| crystal | case | method | remark | result |
|---|---|---|---|---|
| As substituting for Si at the Σ5 (001) twist grain boundary in diamond-cubic Si | most stable site, charge +1, one solute atom per 1.48 nm² | r2SCAN | no finite-size charge correction | distance from the As solute to the nearest Si atom 2.34 angstrom; Voronoi cell volume of the As solute 20.2 Å3 |
| As substituting for Si at the coincidence interface of tetragonal MoSi2(110) with Si-terminated 3C-SiC(111) | minimum-energy site, areal solute density 1/0.71 nm⁻², commensurate 4:9 surface cells, θ = 0.1°, ε(SiC) = -2%, -2.3% | r2SCAN | an idealized interface, with no sites tried inside the SiC | distance from the As solute to the nearest Si atom 2.34 angstrom; distance from the As solute to the nearest Mo atom 2.61 angstrom; atoms-in-molecules (AIM) charge of the As solute atom -0.79 e; Voronoi cell volume of the As solute 15.0 Å3 |